crystal & symmetry & theory & lowest zone-center optical phonon frequency (negative if imaginary) [1/cm] \\
\hline
CuAu-ordered copper indium sulfide & No. 115 & SevenNet-l3i5+D3(BJ) (machine-learned potential) & 57.70 \\
Cs3TeO4H & No. 215 & DFT-HSE06 & 39.32 \\